Compound, Symmetry, Theory, Result
TaCoRh2, P4/mmm, r2SCAN, V/N 14 Å³ per atom
Rb₈Ni₃O₈, C2/m, r2SCAN+U shifted to the HSE06 gap, "n (E ∥ b, λ = 589 nm) 1.62; index of refraction at 589 nm along a principal axis tilted 43° from a 1.82; refractive index (589 nm, 26° from c) 1.95"
Na₂Cu₂ThS₄, C2/m, r2SCAN, average partial charge on sodium by Bader partitioning 0.88 e; average partial charge on copper by Bader partitioning 0.42 e; average partial charge on thorium by Bader partitioning 2.27 e; average partial charge on sulfur by Bader partitioning -1.22 e
Mg2(O2)F5, Cmmm, HSE06, theoretical band-gap energy 2.2 eV
Y₃ScC₂Se₂, P3m1, r2SCAN shifted to the HSE06 gap, refractive index in the long-wavelength limit 3.35; optical dielectric constant 11.2; n(589 nm) 3.52; optical anisotropy Δn in the long-wavelength limit 0.308; birefringence Δn at 589 nm 0.352; absorption threshold for vertical transitions at α = 1 μm⁻¹ 1.07 eV
MgNbIrZn, F-43m, r2SCAN + spin-orbit coupling, valence-band spin splitting Δv 10 meV; spin-splitting coefficient αVB 0.21 eV Å; spin splitting ΔCB 8 meV; CB spin-splitting coefficient α 0.28 eV Å
Ca₃La₂UP₆, C2/m, r2SCAN+rVV10 shifted to the HSE06 gap, refractive index in the long-wavelength limit 3.36; optical dielectric constant 11.3; n(589 nm) 3.82; optical anisotropy Δn in the long-wavelength limit 0.162; birefringence Δn at 589 nm 0.913; absorption threshold for vertical transitions at α = 1 μm⁻¹ 1.34 eV
WMoSi4, C2/m, r2SCAN, density of electronic states at εF 0.067 per eV per atom
LaCu4Ga, Cmmm, r2SCAN, Cu–Cu nearest-neighbor distance 2.56 angstrom; shortest Cu–Ga distance 2.57 angstrom; shortest La–Cu distance 2.95 angstrom
C₈H₁₂ClN₃O₃S, P2₁, r2SCAN+rVV10, average atomic basin volume of carbon from Bader analysis 7.4 Å³; average atomic basin volume of hydrogen from Bader analysis 4.7 Å³; average atomic basin volume of oxygen from Bader analysis 15.3 Å³; average atomic basin volume of nitrogen from Bader analysis 13.6 Å³; average atomic basin volume of sulfur from Bader analysis 27.7 Å³; average atomic basin volume of chlorine from Bader analysis 33.5 Å³
C₁₄H₂₀Co₃N₂₂O₁₀, P-1, r2SCAN+rVV10, shortest Co–O distance 2.06 angstrom
Tl₃Cr₂PaSe₆, C2/m, HSE06, theoretical bandgap Eg for a single spin orientation 1.46 eV
C₈H₈CuF₆N₄Sb, P-1, r2SCAN+rVV10, net magnetization 0.0 μB/atom
Zr3Co2RhGa3, P-62m, r2SCAN, Co quadrupolar coupling magnitude 90.7 MHz; highest nuclear quadrupole resonance frequency of cobalt 19.4 MHz; Vzz(Rh) 9.67 ×10²¹ V/m²; quadrupole asymmetry parameter for rhodium 0.00; Vzz(Ga) 3.89 ×10²¹ V/m²; quadrupole asymmetry parameter for gallium 0.24
KAuBr₂Cl₂, C2/c, r2SCAN+rVV10, formation enthalpy -1.0 eV atom⁻¹
CaYRhGe₂, C2/m, r2SCAN, C11 136 GPa; C12 61.4 GPa; C13 42.6 GPa; C22 165 GPa; C23 46.6 GPa; C33 156 GPa
NH₄TlCl₄, I4₁/a, r2SCAN+rVV10, ΔE(VB1–VB2) 0.00 eV
Mg₂Co₃Sn, R-3m, r2SCAN, intensity reflection coefficient at 450 nm 52 %; intensity reflection coefficient at 550 nm 55 %; intensity reflection coefficient at 633 nm 57 %; intensity reflection coefficient at 650 nm 57 %
Ca₂CePuN₄, P2/m, r2SCAN, theoretical band-gap energy 0.6 eV
HfRh₄Zn₃, P4/mmm, r2SCAN, Im ε_inter at ħω = 3 eV 15; Im ε_inter at ħω = 5 eV 8.0
Na₅SiP₃, P2₁/c, r2SCAN, C11 64.6 GPa; C12 19.5 GPa; C13 26.8 GPa; C22 52.3 GPa; C23 21.5 GPa; C33 53.2 GPa
MgPdGa₄, Cmcm, r2SCAN, theoretical band-gap energy 0.0 eV
lithium tartrate (C₄H₄Li₂O₆), P2₁/c, r2SCAN+rVV10, average partial charge on lithium by Bader partitioning 0.90 e; average partial charge on hydrogen by Bader partitioning 0.36 e; average partial charge on carbon by Bader partitioning 1.14 e; average partial charge on oxygen by Bader partitioning -1.30 e
CaCu₂Ga₂, I4/mmm, r2SCAN, "optical dielectric constant (real part, 633 nm) -10; imaginary part of the dielectric function at 633 nm 13"
SrNbSbO6, P-31c, r2SCAN, average partial charge on strontium by Bader partitioning 1.72 e; average partial charge on niobium by Bader partitioning 2.88 e; average partial charge on antimony by Bader partitioning 3.07 e; average partial charge on oxygen by Bader partitioning -1.28 e
MgNbMn4, F-43m, r2SCAN, density of electronic states at εF 0.58 per eV per atom
Y₂Cr₂C₃, C2/m, r2SCAN, largest local spin moment inside an integration sphere 0.78 μB
Zr₅Bi₃P, P6₃/mcm, r2SCAN, C_abs/V of a small sphere in water (400–700 nm) 15 μm²/μm³; C_abs/V of a small sphere in water (700–1350 nm) 4.3 μm²/μm³
Rb₃UTe₄, P2/c, r2SCAN+rVV10, occupation n_4p per Rb atom 6.0; centroid of the occupied Rb 4p PDOS (E_VBM = 0) -10.70 eV; occupation n_6d per U atom 2.6; occupation n_5f per U atom 2.9; centroid of the occupied U 5f PDOS (E_VBM = 0) -0.54 eV; occupation n_5s per Te atom 1.7
MgV₃(SO₄)₆, P1, r2SCAN+U shifted to the HSE06 gap, refractive index in the long-wavelength limit 1.81; optical dielectric constant 3.29; n(589 nm) 1.96; optical anisotropy Δn in the long-wavelength limit 0.058; birefringence Δn at 589 nm 0.665; absorption threshold for vertical transitions at α = 1 μm⁻¹ 1.91 eV
Sc₂AgSn, Fm-3m, r2SCAN, Sc 3d partial density of states at the Fermi level per eV per Sc atom 0.78; Ag 4d partial density of states at the Fermi level per eV per Ag atom 0.042; Sn 5s partial density of states at the Fermi level per eV per Sn atom 0.014; Sn 5p partial density of states at the Fermi level per eV per Sn atom 0.081
CuMg₃Sn₂S₈, Imm2, r2SCAN, Vzz(Cu) 1.49 ×10²¹ V/m²; quadrupole asymmetry parameter for copper 0.18; Cu quadrupolar coupling magnitude 7.90 MHz; highest nuclear quadrupole resonance frequency of copper 3.97 MHz; Vzz(Sn) -7.72 ×10²¹ V/m²; quadrupole asymmetry parameter for tin 0.19